HSE06 ΔSCF on r²SCAN+rVV10 geometries gives a surface O atom (bonded to 2 Al, and to Al of the adsorbate; level with the adsorbate-free surface's top heavy atom) beside the adsorbed product of the step O-H* + AlMe2(OiPr) → O-AlMe(OiPr)* + CH4 on hydroxylated α-Al2O3(0001), with 15.3 bridging OH per nm² (coverage 0.73 per nm²) (remark: its lab check passed, but had no case like this; the product may have lower forms) an O 1s binding energy (referenced to the vacuum level of the adsorbate-free surface, calibrated to one measured line) of 533.82 eV and a ΔE_B(O 1s) relative to the substrate line of -0.33 eV.
HSE06 ΔSCF on r²SCAN+rVV10 geometries gives an O atom (bonded to Mo, and to Hf of the surface) of intact adsorbed MoO2Cl2 on HfO₂(001) (monoclinic, hydroxylated, bridging OH at 7.6 nm⁻²) (coverage 0.95 per nm²) (remark: its lab check passed, but had no case like this) an O 1s binding energy (referenced to the vacuum level of the adsorbate-free surface, calibrated to one measured line) of 536.18 eV and a ΔE_B(O 1s) relative to the substrate line of 0.87 eV.
HSE06 ΔSCF on r²SCAN+rVV10 geometries predicts that a surface O atom (bonded to H and 2 Ti; 0.8 Å below the adsorbate-free surface's top heavy atom) beside intact adsorbed BuPO3H2 on hydroxylated anatase TiO₂ (001) facet with 4.7 singly coordinated OH groups per nm² (coverage 0.78 per nm²) (remark: its lab check passed, but had no case like this; the real surface's full reconstruction is left out) has an O 1s binding energy (referenced to the vacuum level of the adsorbate-free surface, calibrated to one measured line) of 536.91 eV and a ΔE_B(O 1s) relative to the substrate line of 1.16 eV.
RPBE ΔSCF on r²SCAN+rVV10 geometries gives an O atom (in C5O5W; bonded to C, and to 3 Ta of the surface; one of 3 alike) of reacted W(CO)6 (split into C5O5W (on Ta) and CO (on Ta)) on clean Ta(110) (coverage 0.81 per nm²) (remark: its lab check passed, but had no case like this; other products may be lower) an O 1s core-level binding energy relative to E_F (calibrated against one experimental peak) of 532.06 eV.
r²SCAN ΔSCF on r²SCAN+rVV10 geometries gives a surface O atom (bonded to Si, and to Al of the adsorbate; accepting an H bond from O; 0.3 Å below the adsorbate-free surface's top heavy atom) beside the adsorbed product of the step O-H* + AlMe3 → O-AlMe2* + CH4 on α-quartz SiO₂(101̄0) with 7.6 vicinal silanols per nm² (coverage 0.76 per nm²) (remark: its lab check passed, but had no case like this; the product may have lower forms) an O 1s binding energy (referenced to the vacuum level of the adsorbate-free surface, calibrated to one measured line) of 537.00 eV, a ΔE_B(O 1s) relative to the substrate line of -1.11 eV, an initial-state contribution to the O 1s core-level shift relative to the substrate peak of -0.90 eV and a core-hole screening contribution to the O 1s BE shift relative to the substrate signal of -0.21 eV.
HSE06 ΔSCF on r²SCAN+rVV10 geometries gives a surface O atom (bonded to H and 3 Mg, and to Zn of the adsorbate; donating an H bond to O; 0.2 Å above the adsorbate-free surface's top heavy atom) beside intact adsorbed ZnEt2 on hydroxylated (111)-oriented MgO slab with 13.1 bridged OH groups per nm² (coverage 1.09 per nm²) (remark: its lab check passed, but had no case like this) an O 1s binding energy (referenced to the vacuum level of the adsorbate-free surface, calibrated to one measured line) of 534.17 eV and a ΔE_B(O 1s) relative to the substrate line of 2.08 eV.
r²SCAN ΔSCF on r²SCAN+rVV10 geometries predicts that a surface O atom (bonded to H and Ga, and to Mg of the adsorbate; 0.2 Å below the adsorbate-free surface's top heavy atom; one of 2 alike) beside the adsorbed product of the step O-H* + MgCp2 → O-Mg(C5H5)* + CpH on hydroxylated β-Ga2O3(010), with 5.8 terminal OH and 5.8 bridging OH per nm² (coverage 0.73 per nm²) (remark: its lab check passed, but had no case like this; the product may have lower forms) has an O 1s binding energy (referenced to the vacuum level of the adsorbate-free surface, calibrated to one measured line) of 537.06 eV, a ΔE_B(O 1s) relative to the substrate line of 1.32 eV, an initial-state contribution to the O 1s core-level shift relative to the substrate peak of 0.23 eV and a core-hole screening contribution to the O 1s BE shift relative to the substrate signal of 1.09 eV.
RPBE ΔSCF on r²SCAN+rVV10 geometries gives an O atom (in C8H10O2Ru; bonded to C, and to W of the surface) of the adsorbed product of the step Ru(dmbd)(CO)3 → Ru(dmbd)(CO)2* + CO* (dmbd = 2,3-dimethylbutadiene) on clean W(110) (coverage 0.88 per nm²) (remark: its lab check passed, but had no case like this; the product may have lower forms) an O 1s core-level binding energy relative to E_F (calibrated against one experimental peak) of 530.71 eV.
LAK ΔSCF on r²SCAN geometries gives an O atom (bonded to 2 Al at 1.72 to 1.74 Å and 1 La at 2.36 Å; bonded to the added La; 2.8 Å into the amorphous Al2O3 from the electrode's outer plane) at La on Ta's site (0.8 Å outside the electrode's outer plane) in a stack of amorphous Al₂O₃ layer between (001)-oriented TaN electrodes with an additional 4.8 oxygen atoms per square nanometre (remark: atoms' shifts narrowly missed their lab check; one small model of the interface; the stack has a lower, rebuilt form; includes a wider rearrangement of the stack; atoms move off their sites; the oxide's binding energies are probably too high) a Fermi-level-referenced O 1s binding energy (calibrated with one measured line) of 531.38 eV.
PBEsol ΔSCF on r²SCAN+rVV10 geometries gives an O atom (in C4H10AlO; bonded to C and Al, and to Ti of the surface) of the adsorbed product of the step AlMe2(OiPr) → AlMe(OiPr)* + Me* on bare TiN(100) (coverage 0.86 per nm²) (remark: its lab check passed, but had no case like this; the program warned about the relaxation's electronic state; the product may have lower forms; the hole is probably overscreened in this small cell) an O 1s core-level binding energy relative to E_F (calibrated against one experimental peak) of 532.48 eV.
r²SCAN ΔSCF on r²SCAN+rVV10 geometries gives an O atom (bonded to O, and to 2 Zr of the surface) of intact adsorbed O3 on bare m-ZrO₂(1̄11) surface (coverage 0.75 per nm²) (remark: its lab check passed, but had no case like this; less sure, as electrons probably drifted into a level that the hole pulls down) an O 1s binding energy (referenced to the vacuum level of the adsorbate-free surface, calibrated to one measured line) of 536.95 eV, a ΔE_B(O 1s) relative to the substrate line of 1.80 eV and a core-hole screening contribution to the O 1s BE shift relative to the substrate signal of 0.33 eV.
LAK ΔSCF on r²SCAN geometries predicts that an added O atom (bonded to 5 Ti at 2.07 to 2.31 Å; in the electrode's outer plane) at O on N's site (in the electrode's outer plane) in a stack of monoclinic ZrO2(010) between TiN(001) electrodes with 5.5 more O per nm² (remark: atoms' shifts narrowly missed their lab check; one small model of the interface; the oxide's binding energies are probably too high) has a Fermi-level-referenced O 1s binding energy (calibrated with one measured line) of 530.55 eV.
PBEsol ΔSCF on r²SCAN+rVV10 geometries predicts that a surface O atom (bonded to Zn, and to Si of the adsorbate; accepting an H bond from O; 0.7 Å above the adsorbate-free surface's top heavy atom) beside reacted SiHMe3 (split into C3H9Si (on O) and H (on Zn)) on hydroxylated wurtzite ZnO(0001), with 5.6 bridging OH per nm² (coverage 0.92 per nm²) (remark: its lab check passed, but had no case like this; the slab has an unscreened polarization field; the slab's own field lowers the top's lines by roughly 0.2 eV against the substrate's; other products may be lower) has an O 1s binding energy (referenced to the vacuum level of the adsorbate-free surface, calibrated to one measured line) of 533.44 eV and a ΔE_B(O 1s) relative to the substrate line of -0.09 eV.
r²SCAN ΔSCF on r²SCAN+rVV10 geometries gives an O atom (in Cl2OV; bonded to V) of the adsorbed product of the step N-H* + VOCl3 → N-VOCl2* + HCl on NH₂- and NH-covered beta-phase Si₃N₄(0001) (6.0 and 6.0 per nm², respectively) (coverage 0.67 per nm²) (remark: its lab check passed, but had no case like this; the product may have lower forms; less sure, as electrons probably drifted into a level that the hole pulls down) an O 1s binding energy (referenced to the vacuum level of the adsorbate-free surface, calibrated to one measured line) of 535.02 eV.
PBEsol ΔSCF on r²SCAN+rVV10 geometries predicts that an O atom (bonded to Mo; accepting an H bond from S; one of 2 alike) of intact adsorbed MoO2Cl2 on sphalerite-type ZnS(110) with one H₂S for each top-layer Zn, one third of them dissociated into SH and H (coverage 0.82 per nm²) (remark: its lab check passed, but had no case like this; the surface is metastable, as it has a lower form; less sure, as electrons probably drifted into a level that the hole pulls down) has an O 1s binding energy (referenced to the vacuum level of the adsorbate-free surface, calibrated to one measured line) of 535.90 eV.
r²SCAN ΔSCF on r²SCAN+rVV10 geometries gives an O atom (bonded to H and C) of intact adsorbed acetic acid on bare 4H-SiC(11-20) (coverage 0.93 per nm²) (remark: at best metastable, as a reacted form is lower) an O 1s binding energy (referenced to the vacuum level of the adsorbate-free surface, calibrated to one measured line) of 537.88 eV.